double perovskite La2NaO6Ru, rhodium atom occupying a ruthenium lattice site, sublattice concentration 1/4 | DFT (PBEsol) (remark: not the ground state; doubtful) | net spin moment of the cell 7 μB | largest spin moment on one atom 1.539 μB
Mn3N2 (I4/mmm), Ag substituting for Mn (5-fold site), 1 in 24 | hybrid DFT (HSE06) | net spin moment of the cell 4.477 μB | largest spin moment on one atom 3.629 μB